Calculated properties

According to DFT (r2SCAN), CaMgGa2Al2 intermetallic in P-3m1, no. 164 has a unscreened plasma energy of free electrons of 6.62 eV, a least unscreened plasma energy over polarisations of 5.41 eV, a lowest plasmon of 13.35 eV, a plasmonic quality −ε1/ε2 at 633 nm of 0.25, a sunlight absorbed by an opaque piece of 31 % and a daylight through a 10 nm film of 16 %.

At the DFT (r2SCAN) level, MgNiRhSn intermetallic in F-43m, no. 216 shows a mean Bader charge (Mg) of 1.61 e, a mean Bader charge (Ni) of -0.53 e, a mean Bader charge (Rh) of -1.31 e and a mean Bader charge (Sn) of 0.23 e.